DFT results

| Compound | Symmetry | Case | Theory | Remark | Result |
|---|---|---|---|---|---|
| W3TaSi2C6 | P3m1 | - | LDA | - | formation energy 0.3 eV per atom |
| orthorhombic In₃Al₂NP₄ | Imm2 | - | SevenNet-l3i5 (machine-learned potential) | - | volume 21 Å³ per atom |
| rhombohedral GeSbSe₃ | R3̄ | at the lattice parameters of SiSbSe₃ | rVV10 | - | mean distance to the nearest neighbour 2.529 Å; mean distance from the Ge site to its 4 nearest neighbours 2.426 Å |
| cubic LaAgAlIn | F4̄3m | - | WC | doubtful: it includes the strain energy of another functional's geometry | formation energy -0.3 eV per atom |
| hexagonal Na₂Cs | P6₃/mmc | - | PET-OMAD-S (machine-learned potential) | without LO-TO splitting | highest zone-center phonon frequency 120 cm⁻¹ |
| orthorhombic BaSeBr | Immm | - | r2SCAN | - | volume 37 Å³ per atom |
| orthorhombic SnPbSi₂O₈ | Cmmm | - | r2SCAN+rVV10 | - | formation energy -2.0 eV per atom |
| tetragonal Y₂PdAg | P4/mmm | +2% (110) biaxial strain, out-of-plane dimension fixed | r2SCAN | doubtful | mean Fermi velocity 5.120 10⁵ m/s; energy relative to the unstrained cell 9.377 meV/atom |